Simulation summary

Within r²SCAN, HfZr2C2 (C2/c) is found to have a perceptual lightness L* of 72, a CIELAB a* of 2, a CIELAB yellow-blue coordinate b* of 9 and a C* (CIELAB color) of 9.
GaUCl6 (C2/m) was studied in r²SCAN+rVV10, where its hole DOS mass mdh equals 4.9 m_0, its effective density of states at the valence band edge at room temperature equals 2.7e+20 per cm³ and its energy offset ΔE to the next same-spin valence band equals 0.00 eV.